Calculated properties

## TiAl3-type TaPt₃
PBEsol results
logarithmic average frequency of the Eliashberg function α²F(ω) with spin-orbit effects: 14.3 meV
λ_ep⟨(ħω)²⟩ including spin–orbit effects: 55 meV²

## LiMg₂Ga₄ (I4/mmm)
r2SCAN results
width of the photon-energy range with indefinite permittivity: 0.00 eV
chroma √(a*² + b*²): 3
CIE L*: 92
a*: -2
colour coordinate b*: -1
plasma energy (minimum over polarisation directions): 6.02 eV